r2SCAN+U and HSE06 run on In2MnZnO6 (R3, no. 146) (remark: signs depend on the cell's orientation) finished: piezoelectric stress coefficient (e11) = 0.39 C/m², piezoelectric stress coefficient (e14) = -0.14 C/m², piezoelectric stress coefficient (e15) = 0.57 C/m², piezoelectric stress coefficient (e22) = 0.21 C/m², piezoelectric stress coefficient (e31) = 1.08 C/m², piezoelectric stress coefficient (e33) = 2.19 C/m²